DFT results

formula, symmetry, functional, number of 5d electrons per thulium atom in filled states, centroid of the occupied Tm 5d PDOS (EF = 0) [eV], number of 3p electrons per aluminum atom in filled states, centroid of the occupied Al 3p PDOS (EF = 0) [eV]
TmAl₂, "Fd-3m, no. 227", DFT (r2SCAN), 2.2, -1.94, 2.3, -3.24